Simulation summary

a bilayer of GaSe-type In2SSe (Se-In-In-S from the bottom) on InSe in AbbA CaaC stacking (sites lettered from the bottom, anions in capitals, strained to a common lattice) was studied in rev-vdW-DF2 (remark: not checked against measurements), where its E_VBM − E_vac (top side) equals -6.113 eV and its energy of the conduction band bottom with the top-side vacuum level set to zero equals -5.110 eV.
Within HSE06 on r²SCAN+rVV10 geometries, a 4-layer stack of H-MoTe2 in AbA BcB CaC BcB stacking (sites lettered from the bottom, anions in capitals) (remark: not checked against measurements) is found to have a valence-band maximum (VBM) at Γ vs. vacuum above the slab of -5.134 eV, a fraction of the VBM state localized on layer 1 from the bottom of 4 %, a fraction of the VBM state localized on layer 2 from the bottom of 32 %, a fraction of the VBM state localized on layer 3 from the bottom of 50 %, a fraction of the VBM state localized on layer 4 from the bottom of 13 % and a conduction-band minimum (CBM) located 0.60 of the way from Γ to K, measured from the upper-surface vacuum level of -3.775 eV.
a stack of α-In2Se3-type In2S3 (fourfold side down), α-In2Se3-type In2S3 (fourfold side down) and α-In2Se3-type In2S3 (fourfold side up) (bottom to top) in AbBcA BaAcB AcBbA stacking (sites lettered from the bottom, anions in capitals) was studied in optB86b-vdW (remark: not checked against measurements; rough, as the gap is nearly or fully closed), where its E_VBM − E_vac (top side) equals -5.528 eV and its energy of the conduction band bottom with the top-side vacuum level set to zero equals -5.582 eV.
Within r²SCAN+rVV10, a stack of α-In2Se3-type Ga2Se3 (fourfold side up), α-In2Se3-type Ga2Se3 (fourfold side down) and α-In2Se3-type Ga2Se3 (fourfold side down) (bottom to top) in AcBbA BcCaB CaAbC stacking (sites lettered from the bottom, anions in capitals) (remark: not checked against measurements; rough, as the gap is nearly or fully closed) is found to have a valence-band maximum (VBM) aligned to the vacuum above the slab (at a fraction 0.32 of the Γ→M line) of -6.369 eV, a fraction of the VBM state localized on layer 1 from the bottom of 0.00 %, a fraction of the VBM state localized on layer 2 from the bottom of 0.00 %, a fraction of the VBM state localized on layer 3 from the bottom of 100 %, an energy of the conduction band bottom at the zone centre with the top-side vacuum level set to zero of -6.255 eV and a CBM weight on layer 1 from the bottom of 49 %.
a bilayer of α-In2Se3 (fourfold side up) on α-In2Se3 (fourfold side down) in AbBcA BaCcB stacking (under a vertical pressure of 4 GPa, sites lettered from the bottom, anions in capitals) was studied in rev-vdW-DF2 (remark: not checked against measurements; a layer's own planes slip at some shifts, so it may keep its form only by symmetry), where its E_VBM − E_vac (top side) equals -4.917 eV and its energy of the conduction band bottom with the top-side vacuum level set to zero equals -4.730 eV.
an antiparallel bilayer of SnSe2 in AbC AcB stacking (at +4% biaxial strain, sites lettered from the bottom, anions in capitals) was studied in HSE06 on r²SCAN+rVV10 geometries (remark: not checked against measurements), where its E_VBM − E_vac (top-side vacuum, k at 0.41 of Γ→K) equals -6.673 eV, its fraction of the VBM state localized on layer 1 from the bottom equals 50 %, its fraction of the VBM state localized on layer 2 from the bottom equals 50 %, its energy of the conduction band bottom at M with the top-side vacuum level set to zero equals -5.335 eV, its CBM weight on layer 1 from the bottom equals 35 % and its CBM weight on layer 2 from the bottom equals 65 %.
Within HSE06 on r²SCAN+rVV10 geometries, 4L MoSe2 (AbA-CaC-BcB-CbC) (sites lettered from the bottom, anions in capitals) (remark: not checked against measurements) is found to have a valence-band maximum (VBM) at Γ vs. vacuum above the slab of -5.408 eV, a fraction of the VBM state localized on layer 1 from the bottom of 18 %, a fraction of the VBM state localized on layer 2 from the bottom of 49 %, a fraction of the VBM state localized on layer 3 from the bottom of 28 %, a fraction of the VBM state localized on layer 4 from the bottom of 5 % and a conduction-band minimum (CBM) located 0.56 of the way from Γ to K, measured from the upper-surface vacuum level of -3.878 eV.
the MoS2 monolayer supported on a polar α-In2Se3-like Al2Se3 monolayer (2×2 on √3×√3 cells, rotated by 30°, the polar layer strained to fit, the polar layer's dipole away from MoS2, which lies on its sixfold side) was studied in rev-vdW-DF2 (remark: not checked against measurements), where its E_VBM − E_vac (top side) equals -6.163 eV and its energy of the conduction band bottom with the top-side vacuum level set to zero equals -5.017 eV.
a parallel bilayer of PtS2 in AbC BcA stacking (sites lettered from the bottom, anions in capitals) was studied in DFT (LDA) (remark: not checked against measurements), where its E_VBM − E_vac (top side) equals -6.034 eV and its energy of the conduction band bottom with the top-side vacuum level set to zero equals -4.941 eV.
Within rev-vdW-DF2, monolayer WSe2 on bilayer MoSe2 in the AbA BaB AbA stacking configuration (sites lettered from the bottom, anions in capitals, strained to a common lattice) (remark: not checked against measurements) is found to have an E_VBM − E_vac (top side) of -5.220 eV and an energy of the conduction band bottom with the top-side vacuum level set to zero of -4.201 eV.
a 5-layer stack of BN in Ab Ca Bc Ab Ba stacking (sites lettered from the bottom, anions in capitals) was studied in optB86b-vdW (remark: not checked against measurements), where its E_VBM − E_vac (top side) equals -6.009 eV and its energy of the conduction band bottom with the top-side vacuum level set to zero equals -1.984 eV.
Within optB86b-vdW, a stack of MoS2, WS2 and MoS2 (bottom to top) in AbA BaB AbA stacking (sites lettered from the bottom, anions in capitals, strained to a common lattice) (remark: not checked against measurements) is found to have an E_VBM − E_vac (top side) of -5.495 eV and an energy of the conduction band bottom with the top-side vacuum level set to zero of -4.390 eV.